Computed values

With r2SCAN, we obtain for In4GaN5 (I-4) a shear modulus (Hill average) of 63.73 GPa, a Young's modulus (Hill average) of 167.4 GPa, an elastic constant C11 of 217.8 GPa, an elastic constant C12 of 104.2 GPa and an elastic constant C13 of 126.4 GPa. With PET-MAD-S 1.6 (machine-learned potential), we obtain for AsMg<sub>2</sub>P<sub>3</sub>Pb<sub>2</sub> (C2) a shear modulus (Hill average) of 22.53 GPa, a Young's modulus (Hill average) of 59.19 GPa, a Poisson's ratio (Hill average) of 0.314, a longitudinal speed of sound in a polycrystal of 4.154 km/s, a transverse speed of sound in a polycrystal of 2.165 km/s and an elastic Debye temperature of 239.7 K. With PBEsol, we obtain for AsB<sub>4</sub>P<sub>3</sub> (Amm2) a shear modulus (Hill average) of 152.9 GPa, a Young's modulus (Hill average) of 348.9 GPa, a Poisson's ratio (Hill average) of 0.141, a Vickers hardness (empirical estimate) of 23.09 GPa and a longitudinal speed of sound in a polycrystal of 10.03 km/s. With PET-OMat-S (machine-learned potential), we obtain for Hf<sub>2</sub>OsSi<sub>2</sub> (C2/m) a shear modulus (Hill average) of 95.51 GPa, a Young's modulus (Hill average) of 243.5 GPa, a Poisson's ratio (Hill average) of 0.275, a longitudinal speed of sound in a polycrystal of 5.065 km/s, a transverse speed of sound in a polycrystal of 2.823 km/s and an elastic Debye temperature of 366.0 K.